First-principles data

1. (1 1 0)-oriented TaNi$_{2}$Al surface in Fm$\bar{3}$m, 10.5-Å-thick slab: LDA (remark: doubtful: it includes the strain energy of another functional's geometry) surface energy 2.39 J/m²
2. Mo6BiSe8 in R-3, Ti substituting for Mo, 1 in 12: r2SCAN (remark: doubtful: the cells may differ in a second way, such as a distortion that only some of them made, so their differences needn't come from the stated change) a-axis lattice constant 9.770 Å, unit-cell edge length c 11.73 Å, volume change per atom 2.793 %
3. Fe$_{2}$RuNi$_{2}$Cu in C2: HSEsol near-Fermi-level density of states (DOS, window half-width ≈ 0.4 eV) 0.435 states/eV per atom, spin polarization near the Fermi level -16.69 %, maximum spin magnetic moment on a single atom 3.364 μB
4. hexagonal MnCoGe in P6$_{3}$/mmc, gold-for-cobalt substitution (Au$_\text{Co}$), sublattice concentration 1/12: r2SCAN (remark: doubtful) total magnetic moment per cell 51.54 μB
5. ordered AgInTe$_{0.25}$Se$_{1.75}$ in P1: HSE12s (remark: doubtful: it includes the strain energy of another functional's geometry) E$_{mix}$ (ref. AgInTe$_{2}$ and AgInSe$_{2}$, both P21) 2.062 meV atom⁻¹
6. (1 0 0)-oriented RbIn$_{4}$I$_{5}$ surface in I4/m, 10.9-Å-thick slab: HSE06 calculated E$_{g}$^dir 2.789 eV
7. MgCd2Zn2O5 in Cm, Ga substituting for Zn (site 2 of 2), 1 in 6: r2SCAN calculated largest energy gap near the Fermi level 0.885 eV, calculated HOMO-LUMO energy gap ΔE$_{HL}$ 0.000 eV
8. AgSeSTaO$_{7}$ in Ama2: HSE06+D3 E$_{mix}$ (ref. AgSe$_{2}$TaO$_{7}$ and AgS$_{2}$TaO$_{7}$, both Cmcm) 2.251 meV atom⁻¹